Calculated properties

formula	space group	theory	result
Ti2NbGa	Cmcm	DFT-r2SCAN	L* 79; a* value -1; color parameter b* 2; C* 2
CaNbGe3	P63/mmc	DFT-r2SCAN	free-carrier plasma frequency 3.07 eV; rms electron group velocity at EF 5.40 ×10⁵ m/s; ρ0 × λ 29.7 ×10⁻¹⁶ Ω m²; minimum plasma frequency 2.87 eV; maximum plasma frequency 3.17 eV; ρλ along the most favorable axis 29.0 ×10⁻¹⁶ Ω m²
SrY2Ge2	P4/mbm, No. 127	DFT-r2SCAN	L* 72; a* value 2; color parameter b* -5; C* 5
Y5GeTe5	C2/m, No. 12	r2SCAN+rVV10	dNN(Y–Ge) 2.87 angstrom; dNN(Y–Te) 3.01 angstrom
SrCaAg2Br6	R3	r2SCAN+rVV10 shifted to the HSE06 gap	photon energy hν at the 1 per micron onset of direct absorption 4.70 eV; calculated onset energy in excess of the band gap Eg 1.27 eV; photon energy hν at the 10 per micron onset of direct absorption 5.06 eV; direct absorption coefficient at 589 nm 0.00 per μm; ideal PCE at 0.5 μm absorber thickness (direct transitions only) 0.0 %
CaRu2O6	P-31m, No. 162	GW (G0W0 from r2SCAN)	calculated minimum direct band gap 1.68 eV; renormalisation factor Z at the valence-band maximum 0.68; spectral weight of the quasiparticle peak at the CBM 0.67
Mn2O3F	Cmcm, No. 63	r2SCAN+U	energy above the convex hull 41 meV per atom; ρ 4.90 g/cm^3
La2RhGa4Sn2	I4/mmm, No. 139	DFT-r2SCAN	dNN(Rh–Ga) 2.54 angstrom; dNN(Rh–Sn) 2.66 angstrom; dNN(La–Ga) 3.28 angstrom
Mg4In3	Immm, No. 71	DFT-r2SCAN	density of states at the Fermi energy 0.37 per eV per atom
Cs3WCl8	Cmc21, No. 36	r2SCAN+U+rVV10	mean Bader atomic volume of cesium 38.1 Å^3; mean Bader atomic volume of tungsten 11.7 Å^3; mean Bader atomic volume of chlorine 32.2 Å^3
Ta3VC2As2	P3m1, No. 156	DFT-r2SCAN	average Ta Bader charge 1.62 e; average V Bader charge 1.33 e; average C Bader charge -1.95 e; average As Bader charge -1.14 e
Fe3TiSb2(PO4)6	P1, No. 1	DFT-HSE06	calculated minimum direct band gap 1.02 eV; calculated band gap with SOC 1.01 eV
Pb(PF6)2	P-4m2	r2SCAN+rVV10	density-of-states mass of conduction electrons 4.2 m₀; NC (300 K) 2.1e+20 cm^-3; CB1–CB2 separation 0.34 eV; hole mass 2.3 m₀; density of states effective mass of holes 3.0 m₀; valence-band effective DOS at 300 K 1.3e+20 cm^-3
Sr5(BO3)3Cl	C2221, No. 20	DFT-r2SCAN	main component Vzz of the EFG tensor at Cl -1.98 ×10²¹ V/m²; electric field gradient asymmetry η at the chlorine nucleus 0.61; Cl quadrupolar coupling magnitude 3.92 MHz; highest nuclear quadrupole resonance frequency of chlorine 2.08 MHz
SrHgCd2F8	Pmmm	r2SCAN shifted to the HSE06 gap	long-wavelength refractive index 1.60; ion-clamped dielectric constant 2.56; refractive index at a wavelength of 589 nm 1.62; long-wavelength Δn 0.004; optical anisotropy Δn (589 nm) 0.005; Abbe no. 54
Tl2ZrBr4Cl2	C2/m, No. 12	r2SCAN+rVV10	dNN(Zr–Cl) 2.45 angstrom; dNN(Zr–Br) 2.64 angstrom; dNN(Tl–Cl) 3.24 angstrom